At the DFT (r2SCAN) level, HfSnPtSeS5 in #1 (remark: doubtful: it includes the strain energy of another functional's geometry) shows a mixing enthalpy with respect to P312 HfSnPtS6 and P312 HfSnPtSe6 of -1.199 meV per atom.